First-principles data

DFT (PBE) gives the (11-20) surface of InAl2P3 [P3m1] (8.0 Å film) a theoretical electronic band gap of 1.46 eV.